{"formula": "YScIr4", "sg": "F-43m", "xc": "PET-OMat-S (machine-learned potential)", "lowest q = 0 optical phonon frequency ν_opt (minus sign if imaginary) [1/cm]": 30.17}
{"formula": "HfZrTi2O8", "sg": "Cm", "case": "uniaxial strain ∥ [010]: -2%", "xc": "r²SCAN", "lowest q = 0 optical phonon frequency ν_opt (minus sign if imaginary) [1/cm]": 100.4, "average high-frequency dielectric constant": 4.504, "static refractive index n(0) averaged over directions": 2.122}
{"formula": "Li2La", "sg": "Fd-3m", "xc": "SevenNet-l3i5 (machine-learned potential)", "lowest q = 0 optical phonon frequency ν_opt (minus sign if imaginary) [1/cm]": 32.26}
{"formula": "CuAlC2O6", "sg": "R-3", "case": "(0001)-plane biaxial strain: +0.75%", "xc": "GGA-PBEsol", "lowest q = 0 optical phonon frequency ν_opt (minus sign if imaginary) [1/cm]": 91.01}
{"formula": "InGaPAs", "sg": "R3m", "case": "(0001)-plane biaxial strain: +1.5%", "xc": "MACE-MPA-0 (machine-learned potential)", "lowest q = 0 optical phonon frequency ν_opt (minus sign if imaginary) [1/cm]": 59.44}
{"formula": "Au4PF", "sg": "P-43m", "xc": "PET-MAD-S 1.6 (machine-learned potential)", "lowest q = 0 optical phonon frequency ν_opt (minus sign if imaginary) [1/cm]": -25.77}
{"formula": "CdSnN2", "sg": "P-4m2", "xc": "PET-OMat-S (machine-learned potential)", "lowest q = 0 optical phonon frequency ν_opt (minus sign if imaginary) [1/cm]": 97.80}
{"formula": "GaAl5Sb3As3", "sg": "P3m1", "xc": "PET-OMat-S (machine-learned potential)", "lowest q = 0 optical phonon frequency ν_opt (minus sign if imaginary) [1/cm]": 35.66}
{"formula": "Ti2CoCu", "sg": "Pm", "xc": "PET-OMat-S (machine-learned potential)", "lowest q = 0 optical phonon frequency ν_opt (minus sign if imaginary) [1/cm]": 107.6}
{"formula": "FeBr2", "case": "sheet", "xc": "MACE-MPA-0 (machine-learned potential)", "lowest q = 0 optical phonon frequency ν_opt (minus sign if imaginary) [1/cm]": 77.41}
{"formula": "HfNiSi", "sg": "F-43m", "xc": "PET-OMat-S+D3(BJ) (machine-learned potential)", "lowest q = 0 optical phonon frequency ν_opt (minus sign if imaginary) [1/cm]": 251.5}
{"formula": "CuAu-ordered GaSb0.5As0.5", "sg": "P-4m2", "case": "(110)-plane biaxial strain: -1.6%", "xc": "LDA", "lowest q = 0 optical phonon frequency ν_opt (minus sign if imaginary) [1/cm]": 57.65}
{"formula": "BiSbSe3", "case": "sheet", "xc": "LDA", "lowest q = 0 optical phonon frequency ν_opt (minus sign if imaginary) [1/cm]": 49.34}
{"formula": "hexagonal close-packed Ni", "xc": "GGA-PBEsol", "lowest q = 0 optical phonon frequency ν_opt (minus sign if imaginary) [1/cm]": 142.1}
{"formula": "Cs2MoNaF6", "sg": "Fm-3m", "case": "(111)-plane biaxial strain: +1.2%", "xc": "GGA-PBE", "lowest q = 0 optical phonon frequency ν_opt (minus sign if imaginary) [1/cm]": 64.55}
{"formula": "wurtzite InP", "sg": "P63mc", "case": "+4.5% uniaxial strain along [0001]", "xc": "GGA-PBEsol", "lowest q = 0 optical phonon frequency ν_opt (minus sign if imaginary) [1/cm]": 54.82}
{"formula": "BaLa2HfO6", "sg": "P4/mmm", "xc": "GGA-PBEsol", "lowest q = 0 optical phonon frequency ν_opt (minus sign if imaginary) [1/cm]": -298.5}
{"formula": "ordered Mg0.2Zn0.8S", "sg": "I-4m2", "xc": "PET-MAD-S 1.6 (machine-learned potential)", "lowest q = 0 optical phonon frequency ν_opt (minus sign if imaginary) [1/cm]": 64.66}
{"formula": "TiSiO4", "sg": "Cmmm", "xc": "MACE-MPA-0 (machine-learned potential)", "lowest q = 0 optical phonon frequency ν_opt (minus sign if imaginary) [1/cm]": 174.7}
{"formula": "MoGeO4", "sg": "Cmmm", "xc": "LDA", "lowest q = 0 optical phonon frequency ν_opt (minus sign if imaginary) [1/cm]": 99.66}
{"formula": "NiAs-type MnSe", "xc": "PET-OMat-S (machine-learned potential)", "lowest q = 0 optical phonon frequency ν_opt (minus sign if imaginary) [1/cm]": 127.5}
{"formula": "ordered Sc0.6Al0.4N", "sg": "Immm", "xc": "GGA-PBEsol", "lowest q = 0 optical phonon frequency ν_opt (minus sign if imaginary) [1/cm]": 142.3}
{"formula": "wurtzite GaN", "sg": "P63mc", "case": "+2.4% uniaxial strain along [1-100]", "xc": "GGA-PBE", "lowest q = 0 optical phonon frequency ν_opt (minus sign if imaginary) [1/cm]": 132.7}
{"formula": "YAu2", "sg": "I4/mmm", "xc": "PET-OMat-S (machine-learned potential)", "lowest q = 0 optical phonon frequency ν_opt (minus sign if imaginary) [1/cm]": 69.68}
{"formula": "WMoTe4", "case": "sheet", "xc": "Stillinger-Weber (force field)", "lowest q = 0 optical phonon frequency ν_opt (minus sign if imaginary) [1/cm]": 87.84}
{"formula": "stishovite (SiO2)", "case": "at 8 GPa", "xc": "GGA-PBEsol", "lowest q = 0 optical phonon frequency ν_opt (minus sign if imaginary) [1/cm]": 206.1, "average high-frequency dielectric constant": 3.433, "experiment": "SiO2 (amorphous) at ambient pressure: electronic permittivity = 2.25"}
{"formula": "TaTi3O8", "sg": "C222", "xc": "SevenNet-0 (machine-learned potential)", "lowest q = 0 optical phonon frequency ν_opt (minus sign if imaginary) [1/cm]": 91.13}
{"formula": "2H-WSe2", "sg": "P6_3/mmc", "case": "at 1.5 GPa", "xc": "PET-OMAD-S+D3(BJ) (machine-learned potential)", "lowest q = 0 optical phonon frequency ν_opt (minus sign if imaginary) [1/cm]": 32.22}
{"formula": "NaLaSn2O6", "sg": "P4/mmm", "xc": "GGA-PBEsol", "lowest q = 0 optical phonon frequency ν_opt (minus sign if imaginary) [1/cm]": -72.18}
{"formula": "VNiCu", "sg": "Imm2", "xc": "PET-OMat-S (machine-learned potential)", "lowest q = 0 optical phonon frequency ν_opt (minus sign if imaginary) [1/cm]": 162.3}
{"formula": "SnZr3Ge4", "sg": "P3m1", "xc": "PET-MAD-S 1.6 (machine-learned potential)", "lowest q = 0 optical phonon frequency ν_opt (minus sign if imaginary) [1/cm]": -53.16}
{"formula": "CuAlSiSe4", "sg": "I-4", "case": "(001)-plane biaxial strain: -1.5%", "xc": "GGA-PBE", "lowest q = 0 optical phonon frequency ν_opt (minus sign if imaginary) [1/cm]": 73.95}